Calculated properties

According to LAK on r2SCAN geometries, a Ga atom (bonded to 4 O; 2.66 Å from the defect) at interstitial H (charge -1; as a hydroxyl; nearest metals Ga at 2.2 Å, Zn at 2.5 Å, Ga at 2.5 Å, Ga at 2.7 Å and Ga at 3.1 Å) in amorphous Ga-Zn oxide (Ga:Zn = 5:1) (remark: such values missed their lab check; a learned potential made the glass; metals trap two of the electrons; includes a lasting rearrangement of the glass) has a gallium-71 quadrupolar coupling C_Q of 16.0 MHz.
At the r²SCAN level, a Ga atom (bonded to 4 O at 1.79 to 1.89 Å) in amorphous indium gallium zinc oxide with an atomic ratio of In:Ga:Zn = 4:1:1 (defect-free quenched configuration #6) (remark: such values missed their lab check; a learned potential made the glass) shows a gallium-71 quadrupolar coupling C_Q of 21.4 MHz and an asymmetry parameter of the nuclear quadrupole interaction of 0.75.
At the HSE06 on r2SCAN geometries level, a Ga atom (bonded to 4 O; 3.36 Å from the defect) at interstitial H (charge -1; as H on metal; nearest metals Zn at 1.7 Å, Ga at 1.7 Å, Ga at 3.2 Å, Ga at 3.3 Å and Ga at 3.4 Å) in amorphous Ga-Zn oxide (Ga:Zn = 2:1) (remark: such values missed their lab check; a learned potential made the glass; usually not the lowest form at this charge; includes a lasting rearrangement of the glass) shows a gallium-71 quadrupolar coupling C_Q of 24.6 MHz.
At the r²SCAN level, a Ga atom (bonded to 4 O; 3.31 Å from the defect) at an O vacancy holding two H (charge +2; as one H on metal and a hydroxyl; the missing O was bonded to 2 Ga and 1 Zn; nearest metals Ga at 1.9 Å, Ga at 2.2 Å, Zn at 2.6 Å, Ga at 3.0 Å and Ga at 3.6 Å) in amorphous indium gallium zinc oxide with an atomic ratio of In:Ga:Zn = 1:4:1 (remark: such values missed their lab check; a learned potential made the glass; the sign means little, as η is near 1) shows a gallium-71 quadrupolar coupling C_Q of -18.8 MHz and an asymmetry parameter of the nuclear quadrupole interaction of 0.98.
According to HSE06 on r2SCAN geometries, a Ga atom (bonded to 4 O; 3.10 Å from the defect) at an O vacancy (charge +2; the missing O was bonded to 2 In and 2 Ga; nearest metals Ga at 1.7 Å, Ga at 2.2 Å, In at 2.5 Å, In at 2.9 Å and Ga at 3.1 Å) in indium gallium oxide (amorphous, 1 In per 5 Ga) (remark: such values missed their lab check; a learned potential made the glass; includes a lasting rearrangement of the glass; the sign means little, as η is near 1) has a gallium-71 quadrupolar coupling C_Q of -33.9 MHz.
At the r²SCAN level, a Ga atom (bonded to 4 O; 3.27 Å from the defect) at an O vacancy holding two H (charge +2; as one H on metal and a hydroxyl; the missing O was bonded to 3 Ga; nearest metals Ga at 1.8 Å, Ga at 1.9 Å, Ga at 2.3 Å, Ga at 3.0 Å and Ga at 3.7 Å) in am-Ga2O3 (remark: such values missed their lab check; a learned potential made the glass) shows a gallium-71 quadrupolar coupling C_Q of 12.0 MHz and an asymmetry parameter of the nuclear quadrupole interaction of 0.11.
At the HSE06 on r2SCAN geometries level, a Ga atom (bonded to 5 O; 3.85 Å from the defect) at an O vacancy holding one H (charge +1; as H on metal; the missing O was bonded to 1 In and 2 Ga; nearest metals Ga at 1.8 Å, Ga at 2.2 Å, In at 3.3 Å, In at 3.4 Å and Ga at 3.5 Å) in amorphous indium gallium zinc oxide with an atomic ratio of In:Ga:Zn = 1:2:1 (remark: such values missed their lab check; a learned potential made the glass; the sign means little, as η is near 1) shows a gallium-71 quadrupolar coupling C_Q of 22.5 MHz.
At the HSE06 on r2SCAN geometries level, a Ga atom (neighbours O at 1.83, 1.88 and 1.91 Å; H at 1.52 Å; nearest metal Ga at 3.09 Å; 1.52 Å from the defect) at interstitial H (charge -1; as H on metal; nearest metals Ga at 1.5 Å, Ga at 2.8 Å, Ga at 3.0 Å, Ga at 3.3 Å and In at 3.4 Å) in indium gallium oxide (amorphous, 1 In per 2 Ga) (remark: such values missed their lab check; a learned potential made the glass; usually not the lowest form at this charge) shows a gallium-71 quadrupolar coupling C_Q of -36.3 MHz and an asymmetry parameter of the nuclear quadrupole interaction of 0.54.
At the HSE06 on r2SCAN geometries level, a Ga atom (bonded to 4 O; 3.85 Å from the defect) at an O vacancy with one H 2.3 Å away (charge +1; as H on metal; the missing O was bonded to 1 In, 1 Ga and 1 Zn; the metals nearest to the vacant site are In at 2.1 Å, Zn at 2.4 Å, Ga at 3.3 Å, In at 3.5 Å and Zn at 3.7 Å) in amorphous InGaZnO4 of low density (5.24 g/cm³) (remark: such values missed their lab check; a learned potential made the glass; includes a lasting rearrangement of the glass) shows a gallium-71 quadrupolar coupling C_Q of -18.0 MHz.
According to HSE06 on r2SCAN geometries, a Ga atom (bonded to 4 O at 1.82 to 1.86 Å) in amorphous indium gallium zinc oxide with an atomic ratio of In:Ga:Zn = 1:3:2 (defect-free quenched configuration #6) (remark: such values missed their lab check; a learned potential made the glass) has a gallium-71 quadrupolar coupling C_Q of 23.7 MHz.
According to r²SCAN, a Ga atom (bonded to 4 O; 3.89 Å from the defect) at an O vacancy (charge 0; the missing O was bonded to 1 In, 1 Ga and 2 Zn; nearest metals In at 1.7 Å, Zn at 1.9 Å, Zn at 2.2 Å, Ga at 2.6 Å and In at 3.6 Å) in amorphous In-Ga-Zn oxide (In:Ga:Zn = 3:2:1) (remark: such values missed their lab check; a learned potential made the glass; includes a lasting rearrangement of the glass) has a gallium-71 quadrupolar coupling C_Q of 13.0 MHz and an asymmetry parameter of the nuclear quadrupole interaction of 0.15.
According to LAK on r2SCAN geometries, a Ga atom (bonded to 4 O; 2.71 Å from the defect) at interstitial H (charge +1; as a hydroxyl; nearest metals Zn at 2.3 Å, Zn at 2.4 Å, Ga at 2.5 Å, Zn at 2.6 Å and Ga at 2.7 Å) in amorphous indium gallium zinc oxide with an atomic ratio of In:Ga:Zn = 1:3:6 (remark: such values missed their lab check; a learned potential made the glass) has a gallium-71 quadrupolar coupling C_Q of -8.8 MHz.
At the r²SCAN level, a Ga atom (bonded to 4 O; 3.86 Å from the defect) at an O vacancy (charge 0; the missing O was bonded to 2 In and 2 Ga; nearest metals In at 1.8 Å, Ga at 1.8 Å, In at 2.1 Å, Ga at 2.3 Å and Ga at 3.7 Å) in indium gallium oxide (amorphous, 2 In per 1 Ga) (remark: such values missed their lab check; a learned potential made the glass) shows a gallium-71 quadrupolar coupling C_Q of 15.8 MHz and an asymmetry parameter of the nuclear quadrupole interaction of 0.16.
At the r²SCAN level, a Ga atom (neighbours O at 1.83, 1.85 and 1.90 Å; H at 1.65 Å; nearest metal Ga at 3.09 Å; 1.65 Å from the defect) at an O vacancy holding one H (charge +1; as H on metal; the missing O was bonded to 1 Ga and 2 Zn; nearest metals Ga at 1.8 Å, Zn at 1.9 Å, Zn at 2.4 Å, Zn at 3.3 Å and Zn at 3.6 Å) in amorphous Ga-Zn oxide (Ga:Zn = 1:5) (remark: such values missed their lab check; a learned potential made the glass) shows a gallium-71 quadrupolar coupling C_Q of -7.8 MHz and an asymmetry parameter of the nuclear quadrupole interaction of 0.80.
According to HSE06 on r2SCAN geometries, a Ga atom (bonded to 4 O; 3.79 Å from the defect) at interstitial H (charge -1; as a hydroxyl; nearest metals Ga at 2.5 Å, In at 2.7 Å, In at 2.8 Å, In at 3.0 Å and Ga at 3.0 Å) in amorphous In-Ga-Zn oxide (In:Ga:Zn = 2:3:1) (remark: such values missed their lab check; a learned potential made the glass; it may ionize in a larger cell; metals trap two of the electrons, and in HSE06 such forms are almost never as stable as charge +1) has a gallium-71 quadrupolar coupling C_Q of 27.2 MHz.
At the r²SCAN level, a Ga atom (bonded to 4 O at 1.84 to 1.92 Å) in gallium zinc oxide (amorphous, 1 Ga per 2 Zn) (defect-free quenched configuration #3) (remark: such values missed their lab check; a learned potential made the glass) shows a gallium-71 quadrupolar coupling C_Q of 13.0 MHz and an asymmetry parameter of the nuclear quadrupole interaction of 0.72.
At the r²SCAN level, a Ga atom (bonded to 4 O at 1.83 to 1.86 Å) (the higher in coupling of 2 such) in amorphous Ga-Zn oxide (Ga:Zn = 1:1) (defect-free, quenched sample 6) (remark: such values missed their lab check; a learned potential made the glass) shows a gallium-71 quadrupolar coupling C_Q of -8.6 MHz and an asymmetry parameter of the nuclear quadrupole interaction of 0.75.
At the HSE06 on r2SCAN geometries level, a Ga atom (neighbours O at 1.82, 1.83, 1.88 and 1.90 Å; nearest metal Ga at 2.84 Å; 2.56 Å from the defect) at interstitial H (charge +1; as a hydroxyl; nearest metals Ga at 2.4 Å, Ga at 2.5 Å, Ga at 2.5 Å, Ga at 2.6 Å and In at 3.2 Å) in amorphous In-Ga oxide (In:Ga = 1:1) (remark: such values missed their lab check; a learned potential made the glass) shows a gallium-71 quadrupolar coupling C_Q of 19.1 MHz and an asymmetry parameter of the nuclear quadrupole interaction of 0.45.